Formula	Symmetry	Case	Functional	Result
2H-Au	-	-	revPBE+D3(BJ)	lowest ω_opt(Γ) (< 0 if imaginary) 44.91 1/cm
GeSi3O8	P321	+1% biaxial strain in the (0001) plane	DFT (PBEsol)	a 5.117 Å; unit cell dimension c 17.58 Å; D_calc 2.373 g/cm3; mean NN distance 1.636 Å; minimum first-shell distance around O 1.619 Å; ε_zz (z normal to the (0001) plane) -0.245 %
TiCuAl₂	Imm2	-	SevenNet-0 (machine-learned potential)	atomic volume 15 A^3/atom
Zr₂CN	P4/mmm	+2.25% [100] uniaxial strain	DFT (PBEsol)	unit cell dimension c 4.593 Å; D_calc 6.974 g/cm3; mean NN distance 2.296 Å; minimum first-shell distance around Zr 2.296 Å; longest Zr–X distance (X = first-shell neighbor) 2.325 Å; average Poisson strain -0.495 %